Calculated properties

formula, case, functional, remark, result
bilayer of H-WSeTe (Se-W-Te from the bottom) midway between AbA BcB and AbA CaC stacking, "sites lettered from the bottom, anions in capitals", HSE06-D3(BJ) on r2SCAN+rVV10 geometries, not checked against measurements, change in electrostatic potential from the bottom vacuum to the top vacuum 1448.5 mV
"conversion of surface-bound cyclo[CCH₂CHCHCCHCHCH] to cyclo[CCHCHCHCCHCHCH] by O adatoms, with OH* as co-product, on Rh(100)", -, RPBE//rev-vdW-DF2, not checked against measurements, "reaction energy E_rxn, non-interacting separate adsorbates -0.23 eV"